Calculated properties

Formula	Space group	System	Method	Result	measured
tetragonal Cs2Rb5O2Br3	No. 139	-	r²SCAN	shear modulus of elasticity 6 GPa; Young's modulus of elasticity 15 GPa	-
spinel Ni2GeO4	-	-	PBEsol+DMFT at 600 K, paramagnetic	largest DMFT instantaneous on-site magnetic moment (z component) 1.91 μ_B; maximum persistent local moment μ_loc (one Cartesian component, paramagnetic DMFT) 1.88 μ_B; PM-phase electronic gap within DMFT 4.17 eV	-
hexagonal CoZn3	No. 194	double counting: fixed, kelvin: 600	r2SCAN+DMFT at 600 K with a fixed double counting, paramagnetic	calculated paramagnetic-phase band gap from dynamical mean-field theory 0.0 eV	-
orthorhombic Al(OH)3	No. 19	(100) slab	r2SCAN+rVV10	ionization potential (IP) 7.2 eV	-
tetragonal Hf4Fe4Ge7	No. 139	double counting: fixed, kelvin: 600	r2SCAN+DMFT at 600 K with a fixed double counting	proportion of states on the magnetic ions at the poorer edge of the DMFT band gap, defined as 0 if the gap is absent or set by a broad band 0.00 %	-
monoclinic Mg4HgO5	No. 12	-	r²SCAN	calculated Eg 1.9 eV	-
hexagonal SrIn2P2	No. 194	-	r2SCAN+rVV10	theoretical density 4.83 g cm⁻³; energy above the convex hull of competing phases -72 meV/atom; cohesive energy per atom 3.65 eV/atom	-
α-TeO2	-	-	diffusion Monte Carlo on cohesion (with LDA's fixed nodes)	cohesive energy E_coh from diffusion quantum Monte Carlo 3.51 eV/atom	cohesive energy 241.8 kcal/mol, or 3.495 eV per atom